First-principles data

## H at the asymmetric 31° grain boundary (-5 -3 4)/(-3 2 1) in θ-CuAl2, lowest-energy solute arrangement identified, 3.63 per nm²
r2SCAN results
remark: not checked against measurements
mean E_seg per solute atom (vs. most stable site in bulk CuAl₂, negative = bound): -0.19 eV